Computed values

| Compound | Space group | System | Theory | Remark | Result |
|---|---|---|---|---|---|
| SrIn2S4 | Fddd | N on S's site, site 32h at 0.01 0.0 0.16, in the growth that favours it most | r²SCAN+rVV10 with HSE06 band edges | - | formation energy for E_F in the middle of the band gap 2.80 eV |
| HfRh1−xCox (x = 0.767) | Pm-3m, #221 | random solid solution | r²SCAN | - | volume 16.3 Å³/atom |
| CuSrBaO3(100) | C2/m, #12 | BaSrO2 termination above Cu2O2, from the bulk band edges | HSE | - | ionization energy 3.44 eV |
| SnNi6Y12(110) | Im-3, #204 | YNi termination above 2 Y | r²SCAN | - | vacuum work function 3.29 eV |
| Ni2LuO4(111) | Fd-3m, #227 | half a layer of O termination above O | r²SCAN | - | vacuum work function 6.97 eV |
| scheelite-type MoSrO4(101) | I41/a, #88 | O termination above O, Mo and O | r²SCAN | - | out-of-plane displacement of outer oxygen atoms (positive away from the slab centre) -0.12 angstrom |
| L12 SnNi3(110) | - | NiSn termination above 2 Ni and, on the other side, 2 Ni termination above NiSn | r²SCAN | - | mean specific surface energy 1.96 J/m^2; mean direction-averaged surface stress (tensile positive) 1.1 N/m |
| ZnCa2O3 | Cmc21, #36 | Va(O), Wyckoff position 4a (0, 0.37, 0.05) | DD-RSH-CAM | further charges may be stable | (+1/+2) thermodynamic transition level above the valence band edge 3.58 eV; (+1/+2) thermodynamic transition level below the conduction band edge 2.22 eV; (0/+1) thermodynamic transition level above the valence band edge 3.97 eV; (0/+1) thermodynamic transition level below the conduction band edge 1.82 eV |
| dolomite-type CaSnB2O6(10-14) | - | O termination above O and B | r²SCAN | - | out-of-plane displacement of outer oxygen atoms (positive away from the slab centre) -0.23 angstrom |
| CsK2HoP2O8 | P-3m1, #164 | N(O), 6i site at (0.18, 0.82, 0.66) | r²SCAN with HSE06 band edges | - | number of unpaired electrons in the +1 charge state 2; number of unpaired electrons in the 0 charge state 1; number of unpaired electrons in the -1 charge state 0.00 |
| PbAs2O6 | P-31m, #162 | N(O), growth conditions giving the lowest defect formation energy | r²SCAN with HSE06 band edges | - | formation energy for E_F in the middle of the band gap 3.13 eV |
| ZrxRu1−xO2 (x = 0.75) | P21/c, #14 | random solid solution | r²SCAN | - | heat of formation -3.02 eV atom⁻¹ |